Computed values

Formula; System; Method; Remark; Result
protonolysis reaction Nb(CH3)3Cl2(g) + CH3OH(g) → Nb(CH3O)(CH3)2Cl2(g) + CH4(g); -; PBE0-D3(BJ)//ωB97X-D3(BJ); the same calculation in ωB97M-V missed its lab check on activation energies; enthalpy of activation at 298 K (singlet pathway, from separated reactants) 26.4 kJ/mol
otherwise H-covered Si(110); band of the Si-H stretch of SiH bonded to three Si (4 modes per cell) beside the reacting site before the step BCl3(g) → BCl2* + Cl* (at two bonded surface atoms (bare Si and bare Si)), 1.3 nm² cell; r²SCAN+rVV10; -; "harmonic vibrational frequency (intensity-weighted average) 2144 cm⁻¹; anharmonic frequency (Morse estimate) 2064 cm⁻¹; harmonic frequency with H replaced by D 1542 cm⁻¹"
addition reaction MoOCl3 + SiH2Cl2 → Mo(SiH2ClO)Cl4 in the gas phase; -; r²SCAN-D4//ωB97X-D3(BJ); not checked against measurements; Δ‡H at 298 K (doublet PES, referenced to separated reactants) 45.7 kJ/mol
amorphous oxide with a metal composition of In:Ga:Zn = 1:4:1; "Ga atom (bonded to 4 O; 3.54 Å from the defect) at an O vacancy holding two H (charge 0; as two H on metals; the missing O was bonded to 2 Ga and 1 Zn; nearest metals Ga at 1.8 Å, Ga at 2.4 Å, Zn at 2.6 Å, Ga at 3.0 Å and Ga at 3.6 Å)"; HSE06 on r²SCAN geometries; "such values missed their lab check; a learned potential made the glass; includes a lasting rearrangement of the glass"; ⁷¹Ga QCC (C_Q) 20.8 MHz